BeO (space group Pm-3n), neutral native oxygen interstitial (O_{i}), supercell of 48 atoms | HSE06 | computed widest gap near the Fermi level 7.054 eV | computed gap between filled and empty levels 7.054 eV [measured: undoped BeO (P63mc): band gap = 10.6 eV]
Ti2Ta (space group P6/mmm), (10-11) surface, 11.3 Å film | r2SCAN (remark: doubtful: the cells may differ in a second way, such as a distortion that only some of them made, so their differences needn't come from the stated change) | surface energy 2.33 J/m²
V2W6CN7 (space group P3m1), nitrogen-site sulfur (S_{N}) (site 3 of 7), with 4.76% sulfur | r2SCAN | density of states within about 0.4 eV of the Fermi level 0.416 states/eV per atom
ordered Zr0.4Ti0.6N (space group Immm), neutral interstitial boron (B_{i}), supercell of 50 atoms | optPBE-vdW | density of states within about 0.4 eV of the Fermi level 0.405 states/eV per atom
MoO2 (space group Fm-3m), (111) surface, 8.5 Å film | HSE06 (remark: doubtful: two programs disagree under PBEsol) | surface energy 1.17 J/m²
RhCoCu2Al6 (space group P3m1), aluminum-site germanium (Ge_{Al}) (next to 6 Al, 1 Co, 1 Cu and 3 Rh), 1 out of 18 | HSE06 | substitution energy 0.49 eV
Sr2Ag3ZnAl4 (space group C222), silver-site lithium (Li_{Ag}) (4-fold site), 1 out of 9 | LDA | density of states within about 0.4 eV of the Fermi level 0.472 states/eV per atom
NbRuRhAl, film with its surfaces parallel to the (110) planes, approximately 8 Å thick | LDA | computed band gap 0.00 eV
Hf2GaN (space group R3m) | r2SCAN | formation energy -1.19 eV per atom
GaAl5N3P3 (space group P3m1), Te substituting for P (next to 4 Al), 1 in 12 | SevenNet-0+D3(BJ) (machine-learned potential) | substitution energy 0.92 eV
1T-PtSe2, platinum-site tin (Sn_{Pt}), 1 out of 9 | v2-sregTM | density of states within about 0.4 eV of the Fermi level 0.127 states/eV per atom
CuSe2Cl (space group P21/c), sheet, 3 layers | HSE06+D3(BJ) | computed smallest direct gap 1.710 eV | hole mass (harmonic mean over directions) 0.768 m_e [measured: bulk CuSe2Cl (P21/c): optical gap = 1.6 eV (single crystal, 298 K, spectral reflectance)]
Pt2Bi3Te (space group P-3), platinum-site lead (Pb_{Pt}) (next to 6 Bi), 1 out of 12 | PET-MAD-S 1.6 (machine-learned potential) | substitution energy 1.71 eV
CsNaTiO3 (space group Cmcm) | evGW0@r2SCAN | computed widest gap near the Fermi level 6.450 eV | computed gap between filled and empty levels 6.450 eV
Cd2Mg5ZnTe8 (space group Amm2) | r2SCAN | computed band gap 2.14 eV
NbW5Mo2 (space group C2/m), neutral niobium antisite on the tungsten site (Nb_{W}) (next to 2 Nb and 6 W), supercell of 24 atoms | HSE06 | density of states within about 0.4 eV of the Fermi level 0.340 states/eV per atom
A15 Nb3Sn (space group Pm-3n) | r2SCAN | lattice constant a 5.303 Å | density 8.852 g/cm³ | mean distance to the nearest neighbour 2.730 Å | mean distance from Sn to its 12 nearest neighbours 2.964 Å [measured: a = 5.29 Å (A15, annealed at 1200 C), density = 8.92 g/cm³]
NiTeO (space group P4/nmm), oxygen-site nitrogen (N_{O}), with 25% nitrogen | vdW-DF3-opt2 | density of states within about 0.4 eV of the Fermi level 0.690 states/eV per atom
HfSnS2Te2 (space group P3m1), neutral tellurium antisite on the sulfur site (Te_{S}) (site 1 of 4), vs. pure elements, 36 atoms/cell | rev-vdW-DF2 (remark: doubtful: it includes the strain energy of another functional's geometry) | formation energy 1.18 eV
In2GaPSb2 (space group P3m1), (11-20) surface, 4.4 Å film | HSEsol | computed smallest direct gap 2.066 eV
Pt4NiCu5 (110) (space group C2/m), 10.9 Å thin film | HSE06 (remark: doubtful: it includes the strain energy of another functional's geometry) | surface energy 1.91 J/m²
La2PdGa10 (space group I4/mmm) | PBEsol | lowest optical phonon at the zone centre (negative if imaginary) 44.44 cm⁻¹
W3MoRu12 (space group Pmm2), neutral W vacancy (site 3 of 3), 32-atom cell, from the pure elements | rev-vdW-DF2 (remark: doubtful: it includes the strain energy of another functional's geometry) | formation energy 3.44 eV
CoAu3Cu2Sn6 (100) (space group C2/m), 19.4 Å thin film | HISS | density of states within about 0.2 eV of the Fermi level 0.337 states/eV per atom
K2Li2PbO4 (space group C2/m), neutral potassium monovacancy (V_{K}), supercell of 27 atoms | HLE17 | net spin moment of the cell 1 μB | largest spin moment on one atom 0.573 μB
Cu2Al, film with its surfaces parallel to the (001) planes, film thickness ca. 8 Å, {0001} surface in the underlying hexagonal setting | TM | work function 4.76 eV
CsKNa10As4 (space group C2/m) | r2SCAN | formation energy -0.50 eV per atom
AgGaGeSe4 (space group I-4), In substituting for Ga, 1 in 5 | HSE06 | computed widest gap near the Fermi level 2.149 eV | computed gap between filled and empty levels 2.149 eV [measured: undoped AgGaGeSe4 (tetragonal): band gap = 2.27 eV]
In8P4As3Sb (space group Cm), neutral indium monovacancy (V_{In}) (site 3 of 8), supercell of 32 atoms | r2SCAN | mean outward shift of the defect site's first shell of neighbours -0.161 Å | largest shift of a host atom 0.231 Å
Ca2HfPbO6 (space group P2_1/c) | PBEsol | elastic Debye temperature 452.0 K
WMoCuAl5 (space group P4/mmm), neutral aluminum antisite on the tungsten site (Al_{W}), vs. pure elements, 32 atoms/cell | MACE-MPA-0 (machine-learned potential) | formation energy 0.56 eV
ScTi3 (001) (space group Pmmn), 10.4 Å thin film | PBEsol | density of states within about 0.2 eV of the Fermi level 1.512 states/eV per atom